Computed values

- EuPt2NiGe2 (space group P63/mmc): PBE+U volume 18.7 Å³ per atom
- CdHgZnTe₃ (space group No. 156): Stillinger-Weber (force field) shear modulus (Hill average) 17.92 GPa, Young's modulus (Hill average) 47.63 GPa, elastic constant C11 76.80 GPa, elastic constant C12 35.66 GPa, elastic constant C13 30.83 GPa, elastic constant C33 70.64 GPa
- La4Y2O9 (space group C2/m), -0.75% biaxial strain in the (001) plane: PBEsol volume 14.8 Å³ per atom
- CdZn₂SeTe₂ (space group No. 8), on the lattice of CdZn2STe2: MACE-MPA-0 (machine-learned potential) (remark: without LO-TO splitting) highest zone-center phonon 211 cm⁻¹